Computed values

HfO2(-111) (monoclinic, hydroxylated, 2.3 terminal OH + 2.3 bridging OH + 2.3 H2O per nm²), O atom (in CHO2; bonded to C; accepting 3 H bonds from O) of reacted HCOOH (split into CHO2 (on Hf) and H (on O)), 0.76 nm⁻² coverage by r²SCAN+rVV10 (remark: other products may be lower) => r(O-C) 1.25 angstrom, shortest H-bond length H···A (accepted from O) 1.64 angstrom, height relative to the topmost heavy atom of the surface before adsorption 1.1 angstrom
(101)-oriented α-cristobalite SiO2 with a single-silanol surface concentration of 4.9 × 10¹⁴ cm⁻², O atom (in C2HO3Ru; bonded to C; one of 2 alike) of the adsorbed product of the step O-Ru(C5H5)(CO)2* + H2O → O-Ru(OH)(CO)2* + CpH (earlier: RuCpEt(CO)2 binds at O-H and loses Et as C2H6), 0.61 nm⁻² coverage by r²SCAN+rVV10 (remark: the product may have lower forms) => r(O-C) 1.14 angstrom, height relative to the topmost heavy atom of the surface before adsorption 1.6 angstrom